{"compound": "tetragonal ordered Si0.5Ge0.5O2", "space_group": "I-4, #82", "method": "r2SCAN meta-GGA", "calculated electronic band gap [eV]": 5.51}